* Mg₂AsI [R3m]: PBE lattice parameter a 4.461 Å, unit-cell edge length c 23.06 Å
* RuCoSi2 [P4/mmm], Ga substituting for Si, 1 in 16: PBEsol lattice parameter a 2.882 Å, unit-cell edge length c 5.530 Å, average nearest-neighbor distance at the 14-coordinate dopant site 2.670 Å, relative change in volume per atom 0.545 %